Calculations on monoclinic AsSe$_{15}$Zn$_{16}$ (Cm) with r2SCANh yield a V/N of 22.7 Å³/atom.
With DFT (r2SCAN), we obtain for monoclinic Hf$_4$NY (C2/c) a V/N of 20.4 Å³/atom.